Relaxed structures from a DFT study of Be on Ga's site next to Fe on Ga's site in GaN (P63mc)

They can include metastable forms, forms that only their symmetry keeps from distorting, and reference structures, such as a clean host or a free molecule. Many lattices were held, and may come from another functional. Learned potentials proposed many of the starting structures, and made any amorphous part.

A supercell with the defect (1 Be, 1 Fe, 76 Ga and 78 N atoms, charge -1, net moment 5 μB), relaxed in HSE06:
156
Lattice="11.1438 -2.7574 5.1846 -1.592 -8.2721 10.3692 6.3679 -5.5148 -10.3692" pbc="T T T"
N 7.96 -6.429 -8.434
Ga 6.373 -7.351 -7.788
N 6.368 -7.353 -5.828
N 9.55 -7.357 -5.826
N 12.736 -7.353 -5.821
N 4.774 -4.592 -5.829
Ga 6.367 -9.194 -5.181
Ga 4.777 -6.431 -5.189
Ga 7.959 -6.435 -5.188
Ga 11.141 -6.435 -5.188
N 6.368 -9.185 -3.231
N 9.535 -9.206 -3.226
N 12.73 -9.195 -3.228
N 15.916 -9.195 -3.229
N 4.776 -6.427 -3.232
N 7.959 -6.433 -3.232
N 11.138 -6.437 -3.23
N 3.18 -3.656 -3.228
N 6.368 -3.676 -3.232
Ga 4.803 -10.161 -2.597
Ga 7.931 -10.165 -2.599
Ga 11.132 -10.117 -2.593
Ga 14.326 -10.114 -2.591
Ga 6.366 -7.356 -2.593
Ga 9.545 -7.365 -2.592
Ga 12.733 -7.354 -2.591
Ga 15.925 -7.35 -2.606
Ga 4.768 -4.584 -2.594
Ga 7.96 -4.595 -2.594
N 6.372 -12.867 -0.75
N 4.778 -10.109 -0.638
N 7.96 -10.108 -0.639
N 11.145 -10.11 -0.638
N 14.329 -10.114 -0.636
N 3.185 -7.355 -0.64
N 9.555 -7.35 -0.636
N 12.737 -7.353 -0.637
N 6.368 -7.349 -0.637
N 4.774 -4.594 -0.637
N 7.96 -4.595 -0.64
N 11.155 -4.589 -0.632
N 3.187 -1.838 -0.638
Ga 4.816 -11.968 -0.047
Ga 7.927 -11.969 -0.048
Ga 11.138 -11.952 -0.004
Ga 14.333 -11.957 0.004
Ga 3.189 -9.198 -0.002
Ga 6.369 -9.194 -0.007
Ga 9.547 -9.194 -0.005
Ga 12.736 -9.192 0
Ga 4.774 -6.433 0.001
Ga 7.96 -6.433 0
Ga 11.147 -6.425 0.005
Ga 14.326 -6.424 0.002
Ga 3.18 -3.668 -0.002
Ga 6.369 -3.676 0
Ga 9.557 -3.678 0.001
Ga 1.594 -0.877 -0.047
N 4.782 -11.951 1.936
N 7.958 -11.95 1.934
N 1.59 -6.436 1.948
N 9.552 -3.697 1.948
N 9.554 -14.71 1.954
N 14.343 -11.962 1.957
N 11.146 -11.946 1.953
N 3.18 -9.191 1.956
N 6.367 -9.19 1.952
N 9.554 -9.184 1.953
N 12.742 -9.191 1.955
N 4.771 -6.435 1.957
N 7.956 -6.436 1.955
N 11.153 -6.417 1.958
N 3.179 -3.679 1.956
N 6.368 -3.678 1.956
Ga 6.37 -12.867 2.581
Ga 9.548 -12.866 2.578
Ga 12.743 -12.868 2.589
Ga 4.775 -10.117 2.581
Ga 7.961 -10.114 2.578
Ga 11.146 -10.107 2.588
Ga 14.336 -10.121 2.589
Ga 3.176 -7.353 2.602
Ga 6.365 -7.355 2.594
Ga 9.56 -7.34 2.59
Ga 12.74 -7.345 2.59
Ga 1.589 -4.603 2.602
Ga 4.773 -4.595 2.594
Ga 7.965 -4.595 2.593
Ga 11.183 -4.548 2.588
Ga 3.179 -1.836 2.582
Ga 6.378 -1.836 2.591
N 6.369 -12.867 4.542
N 9.55 -12.868 4.539
N 12.736 -12.867 4.545
N 4.775 -10.111 4.541
N 7.96 -10.111 4.539
N 11.144 -10.11 4.543
N 6.363 -7.353 4.55
N 9.552 -7.35 4.546
N 12.736 -7.353 4.545
N 4.773 -4.596 4.549
N 7.957 -4.598 4.549
N 11.145 -4.596 4.548
N 14.329 -15.626 4.559
N 1.584 -10.101 4.554
N 3.172 -7.35 4.555
N 1.588 -4.608 4.555
Ga 12.742 -14.706 5.183
Ga 11.143 -11.95 5.179
Ga 4.775 -11.948 5.181
Ga 7.96 -11.948 5.183
Ga 3.181 -9.19 5.188
Ga 6.367 -9.194 5.183
Ga 9.551 -9.19 5.179
Ga 12.737 -9.191 5.181
Ga 1.563 -6.451 5.242
Ga 4.764 -6.437 5.191
Ga 7.958 -6.436 5.187
Ga 11.146 -6.428 5.183
Ga 3.175 -3.684 5.189
Ga 6.366 -3.677 5.186
Ga 9.555 -3.678 5.181
N 12.732 -14.703 7.142
N 11.141 -11.95 7.13
N 7.962 -11.948 7.14
N 3.188 -9.193 7.138
N 6.37 -9.194 7.139
N 9.551 -9.192 7.131
N 4.755 -6.44 7.143
N 7.955 -6.439 7.142
N 11.142 -6.438 7.141
N 1.499 -6.491 7.18
Ga 9.556 -12.867 7.785
Ga 12.729 -12.863 7.785
Ga 1.56 -10.06 7.771
Ga 4.771 -10.107 7.777
Ga 7.965 -10.107 7.786
Ga 11.142 -10.112 7.777
Be 0.012 -7.354 7.784
Ga 3.125 -7.35 7.772
Ga 6.353 -7.354 7.776
Ga 9.55 -7.359 7.785
N 4.781 -10.111 9.732
N 7.972 -10.107 9.74
N 11.145 -10.112 9.71
N 3.186 -7.355 9.731
N 6.369 -7.352 9.73
N 9.554 -7.364 9.738
Ga 11.145 -11.917 10.425
Ga 3.184 -9.191 10.364
Ga 6.375 -9.192 10.371
Ga 9.582 -9.207 10.422
N 6.372 -9.187 12.321
N 11.147 -11.837 12.363
N 9.664 -9.242 12.361
Fe 8.022 -10.105 12.953
